Si₂Ge₂H, sheet | r2SCAN meta-GGA | VBM depth below vacuum 4.53 eV